DFT results

Task: estimate the r2SCAN+rVV10 result for HCl adsorbed on AlN(0001), with three F for every four top Al atoms (coverage 1.00 per nm², intact) (remark: the slab has an unscreened polarization field; at best metastable, as a reacted form is lower in r2SCAN+rVV10; a bond of the surface opens).
Answer: shortest interfacial Cl-Al bond, adsorbate Cl to substrate Al 2.31 angstrom, shortest H···F hydrogen-bond distance (adsorbate Cl-H donor) 1.35 angstrom and largest-magnitude change in Cl-H bond length on adsorption (signed) 0.129 angstrom

Q: What does r2SCAN ΔSCF give for aluminum-site magnesium next to an interstitial hydrogen atom in sapphire (Al₂O₃) (charge 0, atom: O with 3 Al at 1.81 to 1.93 Å and 1 Mg at 1.87 Å, 1.9 Å from the defect) (remark: such values missed their lab check)?
A: The O 1s core-level binding energy shift from the defect-free crystal is -0.43 eV, the initial-state contribution to the O 1s core-level shift relative to the perfect crystal is -0.61 eV and the screening contribution to the O 1s binding-energy shift with respect to the pristine crystal is 0.18 eV.

Q: What does HSE06 on r2SCAN+rVV10 geometries give for a free-standing (001) film of 6 cation layers cut from monoclinic (P21/c) Hf0.5Zr0.5O2 (Hf and Zr in alternate planes, at +1.5% biaxial strain, bare) (remark: not checked against measurements)?
A: The surface energy γ (mean of both faces, relative to the equally strained crystal) is 1.57 J/m^2, the energy difference ΔE relative to the undeformed monoclinic (P21/c) bulk crystal is 471.8 meV per cation, the excess energy of the equally strained parent bulk over the zero-strain bulk monoclinic polymorph (P21/c) is 23.5 meV per cation and the vacuum-level difference ΔE_vac between the two sides (absolute value) is 0.08 eV.

Q: What does LAK on r2SCAN geometries give for an O atom (bonded to 3 In and 1 Zn at 1.87 to 2.27 Å) in amorphous mixed oxide of indium, gallium and zinc in the atomic proportions 4:2:3 (defect-free, quenched sample 1) (remark: such values missed their lab check; a learned potential made the glass)?
A: The C_Q (e²qQ/h) of ¹⁷O is 1.18 MHz.

Task: estimate the ωB97M-V/SMD//B3LYP-D4 with no outer waters result for [Ni(NH₂OH)(H₂O)₅]²⁺ dissolved in water (octahedral, triplet, ligand bound by 1 amine N, protonated at O on N; ligand, in any protonation state: hydroxylamine).
Answer: Ni partial atomic charge (IAO) 1.39 e, q_IAO(NH₂OH ligand) 0.16 e, average net charge per water ligand from IAO population analysis 0.09 e, max q_IAO(H) 0.435 e and spin population ρ_s(Ni) 1.76

Q: What does RPBE give for the Σ21 (4-21)[11-2] symmetric tilt grain boundary in rock-salt ZrN (remark: not checked against measurements)?
A: The grain boundary energy is 1.920 J/m^2.

Q: What does PBEsol give for (Y, H) co-doped anatase TiO₂ (2 Y_Ti + 2 H_i in 8 f.u.) (lowest arrangement found, stress-free, space group P1, the ideal anatase cell's axes a ≤ b) (remark: the same calculation in PBEsol on the r2SCAN+rVV10 structure missed its lab check; the anatase cell is partly reconstructed)?
A: The electronic contribution to the permittivity along a is 6.03, the optical dielectric constant along the b axis is 5.22 and the ε_∞ (E ∥ c) is 5.52.

Q: What does r2SCAN give for an O atom (bonded to 1 In and 2 Ga at 1.86 to 2.18 Å) in a-In-Ga-O (cation ratio In:Ga = 1:1) (defect-free, quenched sample 4) (remark: such values missed their lab check; a learned potential made the glass)?
A: The C_Q (e²qQ/h) of ¹⁷O is 6.64 MHz and the asymmetry parameter η of the electric field gradient tensor is 0.06.

Q: What does LAK on r2SCAN geometries give for an O atom (neighbours Zn at 1.97 Å (which has 3 O), Zn at 2.11 Å (3 O), In at 2.15 Å (5 O), In at 2.16 Å (5 O); 2.72 Å from the defect) at an O vacancy holding one H (charge +1; as H on metal; the missing O was bonded to 1 In and 3 Zn; nearest metals Zn at 1.9 Å, In at 1.9 Å, Zn at 2.0 Å, Zn at 3.1 Å and Zn at 3.2 Å) in a-InGaZnO₄ (low density, 4.75 g/cc) (remark: such values missed their lab check; a learned potential made the glass)?
A: The C_Q (e²qQ/h) of ¹⁷O is 2.25 MHz and the asymmetry parameter η of the electric field gradient tensor is 0.61.

Q: What does HSE06 give for an interstitial chromium atom in 3C-SiC (F4̄3m) (remark: a lower state may be missing; less sure for a partly filled d or f shell; this method missed its lab check)?
A: The charge-state transition level (2+/+) referenced to the VBM is 0.72 eV and the charge-state transition level (2+/+) under the CBM is 1.51 eV.

Task: estimate the r2SCAN+rVV10 result for the reaction Si-O + H2O → Si-OH + H-O of one molecule with one Si-O bond in amorphous SiO2 (at one 1.61 Å bond picked for a low transition state, with the attacked Si bonded to 4 O, and the leaving O to 2 Si at an angle of 132° to the bond, with the molecule beside it, before it reacts) (remark: a learned potential made the glass).
Answer: Si–O distance for the scissile bond (attacked to departing atom) 1.61 angstrom, Si(attacked)–O(molecule) distance 3.77 angstrom, interatomic distance between the reacting molecule's O and the migrating H 0.97 angstrom and internuclear distance r from the migrating H to the leaving-group O 3.02 angstrom

Task: estimate the harmonic transition-state theory on r2SCAN+rVV10//rev-vdW-DF2 result for the surface reaction MoO₂Br₂(ads) + B(ads) → MoO₂Br(ads) + BBr(ads) on Mo(110) bearing 23.2 preadsorbed B per nm² (1.12 nm² cell) (remark: the same calculation in rev-vdW-DF2 missed its lab check on clean surfaces' barriers; only an estimate, as no saddle converged; may be too fast, as any rise to the separated fragments isn't counted).
Answer: log10(k_f/s⁻¹) at 200 °C, per site at unit coverages 9.4, log10(k_f/s⁻¹) at 300 °C, per site at unit coverages 9.7 and log10(k_f/s⁻¹) at 400 °C, per site at unit coverages 10.0

Task: estimate the scalar-relativistic CCSD(T) result for the S + In system (two neutral atoms in free space) (lowest electronic state found, relative to the separate atoms) (remark: not checked against measurements; the basis may hold a barely bound electron too tightly).
Answer: E_int at R = 0.45 Å 1940.2 eV

Task: estimate the HSE06 on r2SCAN geometries result for an O atom (bonded to 4 In; 3.21 Å from the defect) at an O vacancy (charge +2; the missing O was bonded to 4 In; nearest metals In at 2.4 Å, In at 2.5 Å, In at 2.6 Å, In at 3.1 Å and In at 3.2 Å) in a-In-Ga-O (cation ratio In:Ga = 3:1) (remark: such values missed their lab check; a learned potential made the glass; includes a lasting rearrangement of the glass).
Answer: C_Q (e²qQ/h) of ¹⁷O 3.79 MHz

Q: What does rev-vdW-DF2 with HSE06 band edges give for yttrium-site lanthanum in rhombohedral YOF (R3̄m) (with the pure elements as reservoirs) (remark: not checked against measurements)?
A: The formation energy ΔE_f with the Fermi level at the center of the bandgap is 0.54 eV and the most stable charge state with the Fermi level at midgap is 0.00 e.

Task: estimate the r2SCAN result for an In atom (bonded to 5 O; 2.82 Å from the defect) at interstitial H (charge -1; as a hydroxyl; nearest metals In at 2.6 Å, In at 2.7 Å, In at 2.8 Å, In at 2.9 Å and In at 3.0 Å) in a-In₂O₃ (remark: not checked against measurements; a learned potential made the glass; metals trap two of the electrons, and in HSE06 such forms are almost never as stable as charge +1; includes a lasting rearrangement of the glass; without the cell's charged background, about 0.2 eV higher per unit of positive charge; with the core hole its sign may differ).
Answer: In 1s binding energy shift without final-state effects, relative to the In average in the defect-free film 0.58 eV and In 1s binding energy shift in the initial-state approximation, relative to the same atom without the defect 0.32 eV

Q: What does ωB97M-V//ωB97X-D3(BJ) give for AlCl₃ + (CH₃)₂NNH₂ → Al(CH₃N(CH₃)NH)Cl₂ + HCl (protonolysis, gas phase)?
A: The molar reaction enthalpy Δ_rH at T = 298 K is 28.3 kJ/mol, the molar Gibbs energy change on reaction at 100 °C and a pressure of 1 bar is 36.5 kJ/mol, the molar Gibbs energy change on reaction at 200 °C and a pressure of 1 bar is 38.8 kJ/mol, the molar Gibbs energy change on reaction at 300 °C and a pressure of 1 bar is 40.8 kJ/mol and the molar Gibbs energy change on reaction at 400 °C and a pressure of 1 bar is 42.7 kJ/mol.

Task: estimate the rev-vdW-DF2 result for gaseous Al2I6 (from the crystal with space group P21/c, 2 formula units per primitive cell).
Answer: total dipole moment 0.65 D, harmonic frequency of the softest vibrational mode 8 cm^-1 and average Al–I bond length 2.584 angstrom

Q: What does RPBE//rev-vdW-DF2 give for the adsorbed Ta(NH)Cl species on the N-terminated (101̄1) facet of ε-phase TaN (remark: the same calculation in rev-vdW-DF2 missed its lab check)?
A: The formation energy referenced to solid Ta and gas-phase HCl, NH₃ and H₂ is -2.67 eV.

Q: What does ωB97M-V//ωB97X-D3(BJ) give for gaseous Au(PF3) (name: (trifluorophosphine)gold) (remark: not checked against measurements; unsure, as CCSD(T) disagrees)?
A: The vertical detachment energy (VDE) of the anion is 2.47 eV.

Task: estimate the ωB97M-V//ωB97X-D3(BJ) result for gaseous Nb(NH2)2 (name: diamidoniobium).
Answer: Nb 5s weight in the hole orbital created by vertical ionization 50 %, Nb 4d weight in the hole orbital created by vertical ionization 42 %, weight of the vertical-ionisation hole orbital outside the span of the occupied free-atom shells 4 % and RMS radius of the vertically ionized orbital 1.7 angstrom

Task: estimate the optB88-vdW//r2SCAN+rVV10 result for the reaction O-H* + HfCp(OMe)3 → O-Hf(C5H5)(OMe)2* + MeOH (HfCp(OMe)3 = (cyclopentadienyl)trimethoxohafnium) on OH-terminated amorphous Ta₂O₅ (4.7 OH nm⁻²) (1.27 nm² cell) (remark: r2SCAN+rVV10 missed its lab check on barriers; one patch of a glass that a learned potential made; the slab has a lower form).
Answer: apparent activation energy relative to the separated reactants -1.75 eV

Task: estimate the ωB97M-V//ωB97X-D3(BJ) (ωB97X-V for some structures) result for the gas-phase reaction MoOCl4 + Si(OH)(OSiH3)3 → Mo(OSi(OSiH3)3)(OH)Cl4 (second reactant: a molecular model of a lone silanol; surface modeled: silica) (remark: not checked against measurements).
Answer: enthalpic barrier at 298 K from infinitely separated reactants along the singlet reaction path 95.6 kJ/mol

Q: What does ωB97M-V//ωB97X-D3(BJ) give for the gas-phase oxidative addition RhCl(CO) + NH3 → RhH(NH2)Cl(CO) (remark: this method missed its lab check on activation energies)?
A: The enthalpic barrier at 298 K from infinitely separated reactants along the singlet reaction path is 44.5 kJ/mol.

Q: What does ωB97M-V//ωB97X-D3(BJ) give for dissociative ionization of gaseous TaF₃(OH) by electron impact to give TaF₃ + OH⁺ + 2 e⁻ (remark: not checked against measurements)?
A: The 0 K thermochemical threshold energy is 17.63 eV.

Task: estimate the HSE06 on r2SCAN+rVV10 cells result for a-Al₃O₃N (remark: a learned potential made the glass).
Answer: calculated bandgap including band-tail states 4.70 eV

Task: estimate the PBE0-D3(BJ)//ωB97X-D3(BJ) result for the gas-phase dissociation Mo(CO)2 → Mo(CO) + CO (remark: not checked against measurements; a ground state's spin is unsure).
Answer: bond cleavage energy at 0 K 1.88 eV

Task: estimate the PBEsol on HSE06 geometries result for an indium–phosphorus divacancy in zinc-blende InP (F4̄3m) (charge +1, spin 1/2, about Cs symmetry, nucleus: In with 4 P at 2.56 Å, 4.8 Å from the atom with the most spin) (remark: the isotropic part lacks core polarization).
Answer: A_iso(¹¹⁵In) -14.9 MHz and ¹¹⁵In anisotropic HF coupling A_aniso (A∥ = A_iso + 2A_aniso) -0.35 MHz

Task: estimate the optB88-vdW//rev-vdW-DF2 result for the reaction SiI3N(C(CH3)(NCH3))(CH3)* → Me-amd* + SiI3* on Si-terminated NiSi2(111) (Me-amd: N,N'-dimethylacetamidinate) (remark: the same calculation in rev-vdW-DF2 missed its lab check; a lower, chelated state may have been missed; only an estimate, as no saddle converged; the top lies below the separated reactants or products).
Answer: activation barrier relative to the adsorbed reactant -0.04 eV

Task: estimate the HSE06+rVV10 on r2SCAN+rVV10 geometries result for Ni adatom on a free-standing 1T-PtSe₂ monolayer with a nearest-neighbour Se divacancy across the layer, one vacancy in the top and one in the bottom face (remark: the same calculation in r2SCAN+rVV10 missed its lab check).
Answer: binding energy at the global-minimum site with respect to the free atom, positive if bound 4.04 eV and transition-state energy relative to the isolated atom, for passage through the sheet -3.08 eV

Q: What does r2SCAN-D4/SMD//B3LYP-D4 give for HF₂⁻ attack on a SiH(OH)₂-GeH₃ cluster representing SiGe with Si–Ge bond rupture in aqueous medium (3 further explicit waters, etchant at 1 mol/L, associative path) (remark: this method missed its lab check; ωB97M-V's barriers for Ge and SiGe are far above those from measured etch rates)?
A: The ΔG‡(25 °C, largest rise from reactants or any earlier minimum) is 41.3 kJ/mol and the log10 k (Eyring, per bond, k in s⁻¹, 25 °C, 1 M etchant) is 5.6.

Task: estimate the CCSD(T)//ωB97X-D3(BJ) result for the gas-phase dissociative electron attachment e⁻ + nPrCOOH → CH2C(O)OH⁻ + C2H5 (parent molecule: butyric acid) (remark: not checked against measurements).
Answer: 0 K thermochemical threshold energy 1.88 eV